Simulation summary

At the DFT-r2SCAN level, a Ca dopant on a Zn site (site 1 of 8) in S1 Zn1 (No. 156) (1 out of 24) shows a calculated widest DOS gap near the Fermi level EF of 2.716 eV and a calculated HOMO-LUMO energy gap ΔEHL of 2.716 eV. Experiment gives undoped S1 Zn1 (phase not stated) a band gap of 3.68 eV (bulk, approximate value). At the DFT-r2SCAN level, Se substituting for S in WC-type HfS (P-6m2) (1 in 18) shows an a-axis lattice constant of 3.400 Å, a c lattice constant of 3.445 Å, a ⟨dNN⟩ (dopant site, 6-fold coordination) of 2.655 Å and a ΔV_atom/V_atom of 0.727 %. According to BEEF-vdW, an Al dopant on an In site in A15 Nb3In (1 out of 8) has a density of states N(E) averaged over approximately EF ± 0.4 eV of 1.310 states/eV per atom. At the DFT (LDA) level, a neutral O vacancy (5-fold site) in Mg6MnO8 (Fm-3m) (30-atom cell) (remark: doubtful) shows a calculated widest DOS gap near the Fermi level EF of 0.474 eV.